First-principles data

BiZrO4 (bismuth zirconium oxide) in P-1, #2 by r²SCAN+D4 → theoretical density 7.71 g/cc, energy relative to competing phases 45 meV/atom
Pr2Ni7 intermetallic in R-3m, #166 by r2SCAN meta-GGA → theoretical density 8.76 g/cc, energy relative to competing phases 0 meV/atom, DOS at E_F 0.75 per eV per atom
Ti4O5 in I4/m by r2SCAN meta-GGA → theoretical density 4.97 g/cc, energy relative to competing phases 52 meV/atom, cohesive energy 6.60 eV per atom, DOS at E_F 0.35 per eV per atom
CaIrO3-type Al2O3 in Cmcm by r²SCAN+rVV10 → theoretical density 4.17 g/cc, energy relative to competing phases 288 meV/atom, cohesive energy 6.29 eV per atom; vs experiment: Al2O3 (hexagonal, R-3c): density = 4 g/cm³; Al2O3 (phase not stated): cohesive energy = 3076 kJ/mol (298.15 K, enthalpy of atomisation at 298 K)
Sr4CuGa3 in Pmm2 by r2SCAN meta-GGA → theoretical density 4.24 g/cc, energy relative to competing phases 43 meV/atom, cohesive energy 2.81 eV per atom, DOS at E_F 0.75 per eV per atom
Cu7In8SnS16 (copper indium tin sulfide) in I-4, #82 by r²SCANh → theoretical density 4.65 g/cc, energy relative to competing phases 83 meV/atom
NiIrGe2 (nickel iridium germanide) in P21/m, #11 by r2SCAN meta-GGA → theoretical density 11.23 g/cc, energy relative to competing phases 15 meV/atom, cohesive energy 5.21 eV per atom, DOS at E_F 0.21 per eV per atom
ZnSn(BO3)2 in R-3, #148 by r2SCAN meta-GGA → theoretical density 5.20 g/cc, energy relative to competing phases 12 meV/atom, cohesive energy 5.61 eV per atom
Mg8HgBe7Te16 (magnesium mercury beryllium telluride) in I-4, #82 by HSEsol → theoretical density 4.69 g/cc, energy relative to competing phases 40 meV/atom
Sr2ZnN2 (strontium zinc nitride) in I4/mmm, #139 by r2SCAN meta-GGA → theoretical density 4.70 g/cc, energy relative to competing phases -146 meV/atom, cohesive energy 3.65 eV per atom
Nb5Pt intermetallic in Cmmm, #65 by r2SCAN meta-GGA → theoretical density 10.47 g/cc, energy relative to competing phases 62 meV/atom, cohesive energy 6.55 eV per atom, DOS at E_F 0.74 per eV per atom
Cu23VO24 in P-1 by r²SCAN+U → theoretical density 6.33 g/cc
K3GeTe3 in C2/m, #12 by r2SCAN meta-GGA → theoretical density 3.53 g/cc, energy relative to competing phases -45 meV/atom, cohesive energy 2.86 eV per atom
Tb6AuSb5 in C2/m by r2SCAN meta-GGA → theoretical density 8.30 g/cc, energy relative to competing phases 82 meV/atom, DOS at E_F 0.52 per eV per atom
NdNiGa2 intermetallic in Cmmm, #65 by BEEF-vdW → theoretical density 7.28 g/cc, energy relative to competing phases -20 meV/atom, DOS at E_F 0.63 per eV per atom
Ruddlesden-Popper Ba2ZrO4 in I4/mmm by GGA-PBEsol → theoretical density 6.16 g/cc, energy relative to competing phases -10 meV/atom
Ni7Cu3 in C2/m by r2SCAN meta-GGA → theoretical density 9.30 g/cc, energy relative to competing phases 55 meV/atom, cohesive energy 4.37 eV per atom, DOS at E_F 0.78 per eV per atom
HfCo2Al5 intermetallic in I4/mmm, #139 by r2SCAN meta-GGA → theoretical density 6.33 g/cc, energy relative to competing phases 14 meV/atom, cohesive energy 4.70 eV per atom, DOS at E_F 0.37 per eV per atom
Zr4Ni2N (zirconium nickel nitride) in Fd-3m, #227 by r2SCAN meta-GGA → theoretical density 7.29 g/cc, energy relative to competing phases 37 meV/atom, cohesive energy 6.11 eV per atom, DOS at E_F 0.63 per eV per atom
InAsO3 in R3m, #160 by r2SCAN meta-GGA → theoretical density 5.07 g/cc, energy relative to competing phases 39 meV/atom, cohesive energy 4.28 eV per atom
Ag2Zn(CO3)2 in R-3, #148 by r2SCAN meta-GGA → theoretical density 5.46 g/cc, energy relative to competing phases 35 meV/atom, cohesive energy 4.73 eV per atom
GaSiS3 in P-31m, #162 by r²SCAN+rVV10 → theoretical density 3.23 g/cc, energy relative to competing phases 107 meV/atom, cohesive energy 4.07 eV per atom
CeCu2Si (cerium copper silicide) in Cmcm, #63 by r2SCAN meta-GGA → theoretical density 6.83 g/cc, energy relative to competing phases 50 meV/atom, cohesive energy 4.53 eV per atom, DOS at E_F 0.76 per eV per atom
Co2P-type MnFeP by r2SCAN meta-GGA → theoretical density 6.78 g/cc, energy relative to competing phases 36 meV/atom, cohesive energy 4.26 eV per atom, DOS at E_F 0.19 per eV per atom